Simulation summary

[optB88-vdW] CdLa3O in Pm-3m, [110] axis strained uniaxially by -1% (remark: without LO-TO splitting): maximum zone-center phonon frequency (no LO-TO splitting) = 355 cm-1
[HSE06] HfNb3CN2 in Imm2: calculated bandgap = 0.00 eV